crystal, space group, system, method, remark, result
Ba1 La1 Pd2 Sb2, P-3m1, "(11-20)-oriented surface, 4.6-Å-thick slab", WC, -, calculated bandgap energy 0.00 eV
AgCuGa4, P4/mmm, -, r²SCAN+rVV10, doubtful: it includes the strain energy of another functional's geometry, heat of formation -0.01 eV per atom
Zr3Ti5N8, R-3m, "Bi substituting for Zr (site 1 of 2), 11.1% Bi", r²SCAN+SOC, -, average DOS within approximately ±0.4 eV of the Fermi level 0.394 states/eV per atom
Tl2Cu2ZrS4, C2/m, "neutral S-on-Cu antisite, 27-atom cell", HISS, doubtful, calculated widest band gap in the vicinity of the Fermi level 1.018 eV; total spin magnetic moment of the cell 0.500 μB; maximum atom-resolved spin moment 0.065 μB
AlBiS2, R-3m, "(11-20) surface, 10.5 Å film", r2SCAN, -, electron affinity 4.54 eV
ordered Mg0.5Zn0.5Pb3S3Se, Imm2, -, r2SCAN, -, heat of formation -0.72 eV per atom
β-tungsten disilicide, -, "substitutional platinum impurity at the silicon site (Pt_Si), site fraction 1/18", r2SCAN, -, calculated E_gap (HOMO-LUMO) 0.000 eV
MgGaAlSe2Te2, C2, -, r2SCAN, -, heat of formation -0.84 eV per atom
lithium borohydride phase III, -, "neutral copper interstitial (Cu_i), 48 atoms/cell", PBEsol, -, maximum displacement of a host atom from its unrelaxed position 2.651 Å
ordered Zr0.625Ti0.375N, Cmm2, "substitutional molybdenum impurity at the zirconium site (Mo_Zr) (site 1 of 4), site fraction 1/10", PBEsol, -, average DOS within approximately ±0.4 eV of the Fermi level 0.368 states/eV per atom
Sc3UCo6Ge2, P3m1, -, HSE06, -, heat of formation -0.14 eV per atom
CoPbO6At, P312, "neutral F interstitial, 27-atom cell", PBEsol+U, -, total spin magnetic moment of the cell 0.995 μB; maximum atom-resolved spin moment 0.151 μB
La1 Pd2 Sc1, P4/mmm, "(110)-oriented surface, 7.2-Å-thick slab", HSE06, -, average DOS within approximately ±0.2 eV of the Fermi level 0.544 states/eV per atom
MgAgSe2O6, C2/m, "neutral O interstitial, 30-atom cell", r2SCAN, -, average DOS within approximately ±0.4 eV of the Fermi level 0.202 states/eV per atom
cesium trifluoromethoxide (CsCOF3), P21/c, "neutral fluorine vacancy (V_F) (2-fold site), 24 atoms/cell", AM05, doubtful, calculated widest band gap in the vicinity of the Fermi level 2.832 eV
Co2 Cu1 Nb1, Fm-3m, "neutral cobalt vacancy (V_Co), 32-atom supercell, referenced to the pure elements", LDA, doubtful: it includes the strain energy of another functional's geometry, energy of formation 1.68 eV